DFT results

Formula	Space group	Case	Method	Result
trigonal Ni-Ga-Sn compound Ni2Ga2Sn	P-3m1, No. 164	(0001) plane strained biaxially by -3%	DFT (PBEsol)	lowest Γ-point phonon frequency excluding acoustic modes (imaginary reported as negative) 120.2 1/cm
monoclinic AgHfPO5	C2/c, No. 15	-	r2SCAN meta-GGA	electron effective mass 0.52 m0
monoclinic Li2RbPSe3S	Cm, No. 8	-	DFT (PBEsol)	longitudinal acoustic velocity (polycrystalline average) 3.557 km s⁻¹; aggregate shear-wave velocity V_S 1.947 km s⁻¹; Debye temperature from elastic constants 223.2 K
tetragonal ordered Ba0.5Sr0.5Cu	P4/mmm, No. 123	-	DFT-LDA	E_form 0.22 eV per atom